Computed values

formula  space group  system  method  remark  result
clean (001) surface of C54-TiSi₂  -  MoCl5 adsorbed on a full inhibitor layer of butylphosphonic acid (bound by BuPO3H2 → PC4H10O3* + H*; 3.8 per nm²), in-plane cell area 1.57 nm²  transition-state theory on rev-vdW-DF2//r2SCAN+rVV10  not checked against measurements; each molecule is taken to wait as the bound ion; the adsorbed precursor is ionized, so this holds only at about one per cell; the slab has a lower form; with estimated vibrations  activation energy of non-dissociative desorption at 400 °C (Arrhenius) 1.52 eV; log10[k_des,mol (s⁻¹)] at 250 °C 2.2; log10[k_des,mol (s⁻¹)] at 400 °C 5.5; log10[k_des,mol (s⁻¹)] at 550 °C 7.5
monoclinic ordered Hf₀.₅Zr₀.₅O₂  Pc  fluorine replacing oxygen complexed with a hydrogen interstitial defect, polar orthorhombic phase, Hf and Zr in alternate (001) planes, charge 0, on the O site with 2 Zr at 2.04 to 2.16 Å and 1 Hf at 2.13 Å, atom: O with 2 Zr at 2.14 to 2.15 Å and 2 Hf at 2.16 to 2.27 Å, 4.3 Å from the defect  r2SCAN ΔSCF  such values missed their lab check  O 1s BE shift referenced to the same crystallographic site in the pristine host 0.23 eV; ΔE_B(O 1s) relative to the perfect-crystal O site average 0.46 eV; O 1s initial-state CLS vs. the equivalent site in defect-free bulk 0.22 eV; final-state contribution to the O 1s core-level shift relative to the same site in the perfect crystal 0.01 eV
dissociation of aqueous C₅H₁₀NO₂⁺ into H⁺ and C₅H₉NO₂  -  ligand, in any protonation state: L-prolinate  PBE0-D3(BJ)/SMD//B3LYP-D4 with 12 explicit outer waters  the method's mean absolute error on like measurements is 1.6 log units  dissociation constant (pKa, 25 °C) -0.3
α-Al₂O₃ (0001) (hydroxylated, bridging OH: 15.3 nm⁻²)  -  Zr atom (bonded to 4 F, and to 3 O of the surface) of intact adsorbed ZrF4, adsorbed at a surface density of 0.73 × 10¹⁴ per cm²  r2SCAN ΔSCF on r2SCAN+rVV10 geometries  not checked against measurements; less sure for a transition metal in a compound  XPS chemical shift of Zr 3d5/2 vs. Zr bonded to 4 F in ZrF₄(g) -4.16 eV; initial-state contribution to the Zr 3d5/2 core-level shift relative to Zr bonded to 4 F in gas-phase ZrF₄ -2.58 eV; final-state relaxation contribution to the Zr 3d5/2 chemical shift from zirconium bonded to 4 fluorine atoms in the free ZrF₄ molecule -1.58 eV
β-Si₃N₄(0001) with NH₂ and NH coverages of 6.0 and 6.0 nm⁻²  -  band of the symmetric N-H stretch of hydrogen-bonded NH2 bonded to Si (the lower in wavenumber of 2 such; 2 modes per cell) at the reacting site after the step N-MoF5* + NH3 → N-MoF4(NH2)* + HF (earlier: MoF6 binds at N-H and loses F as HF; one surface proton had also moved), 1.5 nm² per periodic cell  r2SCAN+rVV10  such values missed their lab check in r2SCAN+rVV10; the product may have lower forms  intensity-weighted mean harmonic frequency 3473 cm^-1; harmonic wavenumber after deuteration (H → D) 2511 cm^-1
uncovered monoclinic HfO₂ (1̄11)  -  reaction Hf* + 2 BF3(g) → [2 B in Hf's place, with 2 F adsorbed]* + HfF4(g) at a top Hf atom (originally bonded to 6 O), 1.31 nm² slab cell  r2SCAN+rVV10  not checked against measurements  conversion reaction energy -1.99 eV
a-InGaZnO₄ model prepared by cooling at 3 K/ps  -  In atom (bonded to 6 O; 3.99 Å from the defect) at an O vacancy holding one H (charge +1; as H on metal; the missing O was bonded to 2 Ga and 2 Zn; nearest metals Zn at 1.6 Å, Zn at 2.2 Å, Ga at 2.3 Å, Ga at 2.6 Å and Ga at 3.5 Å)  r2SCAN meta-GGA  not checked against measurements; a learned potential made the glass; without the cell's charged background, about 0.2 eV higher per unit of positive charge; with the core hole its sign may differ  ΔE_B(In 1s, initial state) with respect to the pristine-film In average -0.17 eV; In 1s binding energy shift without final-state effects, relative to the same atom in the absence of the defect -0.05 eV
low quartz (silicon(IV) oxide)  -  silicon interstitial, M_tot = 0 μ_B at q = +2, M_tot = 1 μ_B at q = +1, metastable state at q = +2  HISS  this method missed its lab check  (2+/+) double donor level above the valence band 4.43 eV; (2+/+) double donor level below the conduction band 4.54 eV
bare RuAl(110)  -  N atom (bonded to 2 Ru and Al of the surface) of reacted NF3 (split into N (on Al and Ru) and 3 × F (on Al and Ru)), coverage 1.00 per nm²  r2SCAN ΔSCF on r2SCAN+rVV10 geometries  its lab check passed, but had no case like this; other products may be lower  N 1s core-level binding energy (CLBE, Fermi-level reference, aligned to one measured peak) 396.97 eV
clean GaSb(110) surface  -  reaction Be (adatom) + Ga (top layer) → Be (top layer) + Ga (adatom) (an adatom's exchange into the top layer), in-plane supercell area 1.58 nm²  r2SCAN+rVV10  not checked against measurements  ΔE_rxn -0.54 eV
gaseous MoBr(CO)4  -  name: bromotetracarbonylmolybdenum  B2GP-PLYP-D3(BJ)//ωB97X-D3(BJ)  not checked against measurements  IP_vert 8.47 eV; vertical electron affinity EA_v 3.35 eV; EA (adiabatic) 3.75 eV; anion vertical detachment energy 4.07 eV
cation-deficient wurtzite GaN with 4.17% of cation sites vacant to compensate Hf on 12.5% of cation sites  -  fully relaxed, single Ga₄₀Hf₆N₄₈ SQS  DFT (PBEsol)  not checked against measurements  piezoelectric coupling coefficient k_t^2 4.1 %
gaseous SiF3(NiPr2)  -  name: (diisopropylamino)trifluorosilane  ωB97M-V without VV10//ωB97X-D3(BJ)  not checked against measurements  mean electronic polarisability at zero frequency 15.3 Å³
scandium trialuminide  -  [112̄]-oriented open step edge on the (111) face, L12 structure, unreconstructed, one layer high, from the vicinal (132) surface with terraces 5.8 Å wide, second lowest-energy edge termination in PBEsol at midway chemical potentials, whose least coordinated atom is Al with 6 neighbours, with 0.33 fewer Sc atoms per period than the crystal and its terraces would have  r2SCAN+rVV10 on rescaled PBEsol geometries  rough, as it depends on the slab's thickness; such dipoles came out smaller than the few measured ones  step-induced dipole moment μ per edge repeat (μ > 0 lowers the work function) -0.079 D
non-polar orthorhombic (Pbcn) HfO2 with Ce on 6.25% of the cation sites  -  clamped to the polar phase's (111) plane at +3% biaxial strain, in its own lowest orientation, one quasi-random Hf30Ce2O64 cell  r2SCAN+rVV10  -  volume per cation 36.70 Å³; half the trace of the in-plane stress tensor (tensile positive) 3.1 GPa
H/Ru(112̄0) (hcp Ru) at 7.5 H atoms/nm² after random deposition and annealing  -  mean of 2 realizations, slab cross-section 80 Å²  r2SCAN meta-GGA  -  mean Ru-H bond length between added atoms and substrate 1.87 Å
gas-phase reaction TiCp2(OMe)2 → TiCp2(OMe) + OMe  -  -  ωB97M-V//PBE0-D3(BJ)  not checked against measurements; unsure, as CCSD(T) disagrees  enthalpy of bond dissociation at 298 K 258.7 kJ mol⁻¹; Gibbs free energy change of the reaction at 298 K and 1 bar 201 kJ mol⁻¹; Gibbs free energy change of the reaction at 500 K and 1 bar 163 kJ mol⁻¹; Gibbs free energy change of the reaction at 700 K and 1 bar 125 kJ mol⁻¹
Zn_i in CDO (SiCOH), CH3/Si = 2/3  -  charge q = +1, E_F − E_VBM = E_g/2, mean of the per-cell minimum-energy sites  DD-PBE0 on r2SCAN geometries  not checked against measurements; the glass is a bond-switching model  E_sol (ref. free Zn atom) 0.60 eV
gaseous Al(O)Me⁻  -  doublet, anion of: methyloxoaluminium  ωB97X-D3(BJ)  -  q_Hirshfeld(Al) 0.07 e; q_Hirshfeld(O) -0.73 e; total Hirshfeld charge of the methyl group -0.33 e; integrated spin density on the Al atom (Hirshfeld partitioning) 0.72; integrated spin density on the O atom (Hirshfeld partitioning) 0.12; Hirshfeld spin population on CH₃ 0.16
bare NiSi(010), in the setting Pnma, whose b is the shortest axis  -  surface Ni atom (bonded to 4 Si, and to Cl of the adsorbate; 0.2 Å above the adsorbate-free surface's top heavy atom; one of 2 alike) beside intact adsorbed SOCl2, coverage 0.89 per nm²  r2SCAN ΔSCF on r2SCAN+rVV10 geometries  its lab check passed, but had no case like this; the thin slab distorts; the surface is metastable, as it has a lower form; at best metastable, as a reacted form is lower  E_B(Ni 2p3/2) − E_B(substrate Ni 2p3/2) -0.81 eV; Ni 2p3/2 XPS shift due to initial-state effects, measured from the substrate's own peak -0.78 eV; core-hole screening contribution to the Ni 2p3/2 BE shift relative to the substrate signal -0.03 eV
outward diffusion of N at the Pt(111) surface  -  2.1 N atoms/nm², from its most stable site up to 2.15 Å deep to that on the surface  r2SCAN+rVV10 on rescaled rev-vdW-DF2 geometries  -  overall activation barrier E_a (not ZPE-corrected) 0.23 eV
tetragonal Pd₅AgP  P4/mmm  -  DFT (PBEsol)  not checked against measurements  squared Drude plasma frequency (ħω_p)² along a 27.0 eV²; squared Drude plasma frequency (ħω_p)² along c 21.7 eV²
epsilon-Au₃In  -  in the setting with a < b  r2SCAN + Boltzmann transport  this method missed its lab check  phonon-limited electrical resistivity along a at 673 K 21.3 uOhm cm; b-axis phonon-limited resistivity at 673 K 27.6 uOhm cm; c-axis phonon-limited resistivity at 673 K 28.9 uOhm cm; average electrical resistivity over crystal directions at 673 K, phonon scattering only 25.5 uOhm cm
Ga/F co-substituted polar orthorhombic ZrO₂, Ga at 12.5% of the cation sublattice and F at 6.25% of the anion sublattice  -  zero stress, single Zr₂₈Ga₄O₆₀F₄ SQS, lowest-energy unconstrained switching path found, 32 f.u. reversed  DFT-LDA  not checked against measurements; its saddle is one of uniform reversal  switching barrier E_b 39.6 meV per formula unit
amorphous InGaZnO_x (In/Ga/Zn molar ratio 2/2/1)  -  O atom (neighbours In at 2.08 Å (which has 5 O), In at 2.08 Å (6 O), In at 2.11 Å (5 O); 2.6 Å from the defect) at interstitial H (charge -1; as H on metal; nearest metals In at 1.9 Å, In at 2.0 Å, Ga at 2.6 Å, Ga at 3.1 Å and In at 3.1 Å)  HSE06 ΔSCF on r2SCAN geometries  not checked against measurements; a learned potential made the glass; usually not the lowest form at this charge; without the cell's charged background, about 0.2 eV higher per unit of positive charge  oxygen 1s core-level binding energy minus its mean value in the film without defects -0.58 eV
diamond cubic elemental silicon  -  substitutional sulfur atom complexed with a chlorine interstitial defect, charge +1, Cs symmetry, local vibrational mode: the only one, mainly a stretch of Si-Cl  HSE06 at r2SCAN's lattice  -  harmonic vibrational frequency (64-site supercell, single k-point) 565 cm^-1
NiAl  Pm-3m  randomly placed interstitial O atoms, 6.1 per 100 lattice sites, atoms at rest, averaged over directions  r2SCAN + Kubo-Greenwood on PBEsol geometries  not checked against measurements; not fully relaxed  electrical resistivity in the T → 0 limit 69.4 uOhm cm; concentration-normalised residual resistivity of the defects 11 μΩ cm per % of sites
unsaturated Si bond on an Si atom bonded to one Ge, one O and one Si near the interface of HfO₂/SiO₂ on Si₀.₅Ge₀.₅(001) with the in-plane lattice constant of Si  -  0.6 Å beneath interface 1 in Si₀.₅Ge₀.₅, upper (001) Si₀.₅Ge₀.₅–SiO₂ interface  HSE06 hybrid DFT  one site in one model; one charge is only metastable; this method failed its lab check on Si and SiC  defect transition level above the valence band of Si₀.₅Ge₀.₅ for charge 0 → -1, without lattice relaxation after the transition 1.16 eV; E_relax after vertical transition (0 → -1) 0.33 eV; defect transition level above the valence band of Si₀.₅Ge₀.₅ for charge -1 → 0, without lattice relaxation after the transition 0.35 eV; E_relax after vertical transition (-1 → 0) 0.48 eV; mass-weighted distortion ΔQ (0/-1) 2.9 amu^½ Å
aqueous conversion of [Co(C2H4O7P2)(H2O)3]⁻ (octahedral, quintet, ligand bound by 1 alcohol O and 2 phosphoryl O, protonated at phosphoryl O) to [Co(C2H4O7P2)(H2O)2]⁻ (trigonal bipyramidal, quintet, ligand bound by 1 alcohol O and 2 phosphoryl O, protonated at phosphoryl O)  -  balanced by liquid water; ligand, in any protonation state: 1-hydroxyethane-1,1-diphosphonate  PBE0-D3(BJ)/SMD//B3LYP-D4 with no outer waters  not checked against measurements; a ligand is largely a radical, so the oxidation state is only formal  ΔG°(25 °C) 11.2 kJ mol⁻¹
zincblende Ge₀.₅Si₀.₅  -  copper interstitial defect, ordered model, q = +1, without phonon-carrier scattering  r2SCAN + T-matrix and Boltzmann transport  this method missed its lab check on dopants that give free carriers; the real, disordered material conducts heat much less well; rough, as an atom is too loosely held to be harmonic  lattice thermal conductivity (LTC) with 1 × 10^17 defects/cm^3 at T = 300 K 125 W/mK; lattice component of the thermal conductivity at 300 K with 1 × 10¹⁸ defects per cm³ 115 W/mK; κ_L at 300 K with 1 × 10¹⁹ defects/cm³ 89.2 W/mK; k_ph (300 K, defect conc. 1e20 cm⁻³) 48.3 W/mK; phonon heat conductivity for 1 × 10²¹ defects per cubic centimeter at 300 K 18.8 W/mK
CH₂NCH on Al/Co-terminated CoAl(110)  -  -  r2SCAN+rVV10//rev-vdW-DF2  the same calculation in rev-vdW-DF2 missed its lab check; the slab's lower magnetic state isn't used  formation energy taking CH₄(g), NH₃(g) and H₂(g) as reference states 2.51 eV
Al in fcc Cu (at the Σ5 (001) twist GB)  -  1.56 solute atoms/nm²  DFT (PBEsol)  the same calculation in r2SCAN missed its lab check  segregation energy at the most stable site, relative to the most stable site in bulk Cu (negative = bound) -0.13 eV